Crystal & Space group & Functional & Remark & Theoretical E$_{gap}$ [eV] & experiment \\
\hline
MoCl4 & C2/m & r²SCAN+rVV10 & - & 0.00 & - \\
Li$_{5}$SbS$_{4}$ & P2$_{1}$/m & r2SCAN meta-GGA & - & 0.50 & - \\
sodium monosilicide & C2/c & r2SCAN meta-GGA & - & 1.49 & - \\
Ba3HfRe2O9 & Cmmm & r2SCAN meta-GGA & - & 1.36 & - \\
LiSiB & Pnma & HSE06 hybrid DFT & - & 0.26 & - \\
LiCrMnGe & F-43m & r2SCAN meta-GGA & - & 0.00 & - \\
wurtz-stannite CZSiS & - & HSE06 hybrid DFT & - & 2.72 & band gap = 3.25 eV (orthorhombic, wurtzite-derived) \\
Li$_{2}$BaZnAs$_{2}$ & C2/m & DFT (PBE) & - & 0.57 & - \\
Na$_{5}$Pd$_{6}$Pb$_{3}$ & Cm & r2SCAN meta-GGA & - & 0.00 & - \\
TlAuThTe$_{3}$ & Cmcm & HSE06 hybrid DFT & - & 1.54 & - \\
spinel Li$_{2}$MnCl$_{4}$ & - & r²SCAN+U & - & 4.93 & - \\
KH$_{4}$IF$_{4}$ & Amm2 & HSE06 hybrid DFT & - & 5.35 & - \\
dipotassium triselenide & Cmc2$_{1}$ & GW (G₀W₀@r²SCAN) & - & 1.99 & - \\
NaF & Cmcm & HSE06 hybrid DFT & - & 8.16 & NaF (Fm-3m): band gap = 11.5 eV (approximate) \\
Sr2SiO4 & Fd-3m & r2SCAN meta-GGA & - & 1.52 & - \\
Ca$_{4}$Mg$_{4}$Fe$_{3}$H$_{22}$ & P-43m & an optimally tuned hybrid & - & 3.07 & - \\
Al3B2P3O12(PO4)2 & I-4 & DD-r²SCANH & - & 10.83 & - \\
Na$_{3}$Al(BO$_{3}$)$_{2}$ & P-3 & r2SCAN meta-GGA & - & 3.99 & - \\
Lu$_{2}$MgTiO$_{6}$ & Ibca & r²SCANh & - & 4.19 & - \\
CrVO$_{3}$ & P2/c & r²SCAN+U & - & 1.10 & - \\
SmTl & I41/amd & DFT (PBE) & 4f levels left out & 0.00 & - \\
MgGaSe$_{2}$Br & P6$_{3}$mc & HSE06 hybrid DFT & - & 1.98 & - \\
NaLuSiO$_{4}$ & Pnma & HSE06 hybrid DFT & - & 6.08 & - \\
LaIrH6 & F-43m & HSE06 hybrid DFT & - & 4.43 & - \\